DFT results

clean Ir(111) surface, gain peak (mostly the C-O stretch of CO bonded to three Ir) in the infrared difference spectrum (after less before, reacting groups only, field normal to the surface, 20 cm-1 line width) of the step CoCp(CO)2 → Co(C5H5)(CO)* + CO*, lateral cell size 1.0 nm² by r2SCAN+rVV10 (remark: not checked against measurements; the product may have lower forms) => increase in I_IR per cell, reported as one line of the same peak amplitude 43 km/mol
clean Ru(0001) surface, gain peak (mostly the C-O stretch of O bonded to C and Ru; the higher in wavenumber of 2 such) in the infrared difference spectrum (after less before, reacting groups only, field normal to the surface, 20 cm-1 line width) of the step W(CO)6 → W(CO)5* + CO*, lateral cell size 1.0 nm² by r2SCAN+rVV10 (remark: not checked against measurements; the product may have lower forms) => increase in I_IR per cell, reported as one line of the same peak amplitude 1.6 km/mol
clean Si0.25Ge0.75(001)-2×1, gain peak (mostly the scissor of PH2 bonded to Si) in the infrared difference spectrum (after less before, reacting groups only, field normal to the surface, 20 cm-1 line width) of the step PH3(g) → PH2* + H* (at the two atoms of one dimer (bare Si and bare Si)), 2.5 nm² cell by r2SCAN+rVV10 (remark: not checked against measurements; the product may have lower forms) => increase in I_IR per cell, reported as one line of the same peak amplitude 2.9 km/mol
GaN(10-10) with all Ga on-top sites singly occupied by NH2 and all N on-top sites by H, gain peak (mostly the symmetric N-H stretch of weakly hydrogen-bonded NH2 bonded to Ga) in the infrared difference spectrum (after less before, reacting groups only, field normal to the surface, 20 cm-1 line width) of the step N-H* + HfCl4 → N-HfCl3* + HCl, lateral cell size 1.0 nm² by r2SCAN+rVV10 (remark: not checked against measurements; the product may have lower forms) => increase in I_IR per cell, reported as one line of the same peak amplitude 7.4 km/mol
α-cristobalite SiO2(101) with 4.9 single silanols per nm², gain peak (mostly the O-H stretch of weakly hydrogen-bonded OH bonded to Si; the lower in wavenumber of 2 such) in the infrared difference spectrum (after less before, reacting groups only, field normal to the surface, 20 cm-1 line width) of the step O-MoCl4* + SiH4 → O-MoHCl3* + SiH3Cl (earlier: MoCl5 binds at O-H and loses Cl as HCl), 1.6 nm² cell by r2SCAN+rVV10 (remark: not checked against measurements; noisy force constants; the product may have lower forms) => increase in I_IR per cell, reported as one line of the same peak amplitude 71 km/mol
OH-terminated amorphous InGaZnO4 (6.9 OH nm⁻²), gain peak (mostly the symmetric C-H stretch of CH3 bonded to C) in the infrared difference spectrum (after less before, reacting groups only, field normal to the surface, 20 cm-1 line width) of the step O-AlMe(OiPr)* + H2O → O-Al(OH)(OiPr)* + CH4 (earlier: AlMe2(OiPr) monomer binds at O-H and loses Me as CH4), lateral cell size 1.2 nm² by r2SCAN+rVV10 (remark: not checked against measurements; one small patch, and a learned potential made the glass; the product may have lower forms) => increase in I_IR per cell, reported as one line of the same peak amplitude 2.6 km/mol
Ge(100)-(2×1) with coadsorbed SH and H (one pair per dimer, all SH along one edge of the dimer row), gain peak (mostly the antisymmetric deformation of CH3 bonded to N; the lower in wavenumber of 2 such) in the infrared difference spectrum (after less before, reacting groups only, field normal to the surface, 20 cm-1 line width) of the step S-H* + Hf(NMe2)4 → S-Hf(NMe2)3* + HNMe2, lateral cell size 1.3 nm² by r2SCAN+rVV10 (remark: not checked against measurements; the product may have lower forms) => increase in I_IR per cell, reported as one line of the same peak amplitude 9.4 km/mol
Si(100)-(2×1) with coadsorbed OH and H (one pair per dimer, all OH along one edge of the dimer row), gain peak (mostly the O-H stretch of OH bonded to Si) in the infrared difference spectrum (after less before, reacting groups only, field normal to the surface, 20 cm-1 line width) of the step O-H* + MoO2Cl2 → O-MoO2Cl* + HCl, lateral cell size 1.2 nm² by r2SCAN+rVV10 (remark: not checked against measurements; the product may have lower forms) => increase in I_IR per cell, reported as one line of the same peak amplitude 1.0 km/mol
hydroxylated α-Al2O3(1-102), with 4.1 terminal OH and 4.1 bridging OH per nm², gain peak (mostly the O-H stretch of hydrogen-bonded OH bonded to three Al; the 3rd highest in wavenumber of 3 such) in the infrared difference spectrum (after less before, reacting groups only, field normal to the surface, 20 cm-1 line width) of the step O-H* + SiMe3(NMe2) → O-SiMe3* + HNMe2, 1.2 nm² cell by r2SCAN+rVV10 (remark: not checked against measurements; the product may have lower forms) => increase in I_IR per cell, reported as one line of the same peak amplitude 130 km/mol
a-Si3N4 with 4.3 NH2 sites/nm² and 4.3 NH sites/nm², gain peak (mostly the rock of CH3 bonded to N) in the infrared difference spectrum (after less before, reacting groups only, field normal to the surface, 20 cm-1 line width) of the step N-H* + Hf(NMe2)4 → N-Hf(NMe2)3* + HNMe2, lateral cell size 1.2 nm² by r2SCAN+rVV10 (remark: not checked against measurements; one small patch, and a learned potential made the glass; the product may have lower forms) => increase in I_IR per cell, reported as one line of the same peak amplitude 17 km/mol
AlN(10-10) with all Al on-top sites singly occupied by OH and all N on-top sites by H, gain peak (mostly the O-H stretch of OH bonded to Al) in the infrared difference spectrum (after less before, reacting groups only, field normal to the surface, 20 cm-1 line width) of the step O-H* + MoO2Cl2 → O-MoO2Cl* + HCl, lateral cell size 0.9 nm² by r2SCAN+rVV10 (remark: not checked against measurements; the product may have lower forms) => increase in I_IR per cell, reported as one line of the same peak amplitude 19 km/mol
bare Mo(110), gain peak (mostly the antisymmetric deformation of CH3 bonded to three Mo) in the infrared difference spectrum (after less before, reacting groups only, field normal to the surface, 20 cm-1 line width) of the step NMe2* → NMe* + CH3* (earlier: NMe2 is adsorbed alone), 1.1 nm² cell by r2SCAN+rVV10 (remark: not checked against measurements; the product may have lower forms) => increase in I_IR per cell, reported as one line of the same peak amplitude 3.3 km/mol
clean Rh(111) surface, gain peak (mostly the C-H stretch of CH3 bonded to N; the higher in wavenumber of 2 such) in the infrared difference spectrum (after less before, reacting groups only, field normal to the surface, 20 cm-1 line width) of the step SiMe3(NMe2) → SiMe3* + NMe2*, lateral cell size 1.0 nm² by r2SCAN+rVV10 (remark: not checked against measurements; the product may have lower forms) => increase in I_IR per cell, reported as one line of the same peak amplitude 33 km/mol
hydroxylated monoclinic ZrO2(001), with 7.5 bridging OH per nm², gain peak (mostly the antisymmetric deformation of CH3 bonded to Si) in the infrared difference spectrum (after less before, reacting groups only, field normal to the surface, 20 cm-1 line width) of the step O-H* + SiMe3(NMe2) → O-SiMe3* + HNMe2, 1.1 nm² cell by r2SCAN+rVV10 (remark: not checked against measurements; the product may have lower forms) => increase in I_IR per cell, reported as one line of the same peak amplitude 6.2 km/mol
bare Si0.5Ge0.5(001)-2×1, gain peak (mostly the Si-H stretch of SiH3 bonded to Si; the higher in wavenumber of 2 such) in the infrared difference spectrum (after less before, reacting groups only, field normal to the surface, 20 cm-1 line width) of the step Si2H6(g) → Si2H5* + H* (at the two atoms of one dimer (bare Si and bare Si)), lateral cell size 2.5 nm² by r2SCAN+rVV10 (remark: not checked against measurements; the product may have lower forms) => increase in I_IR per cell, reported as one line of the same peak amplitude 48 km/mol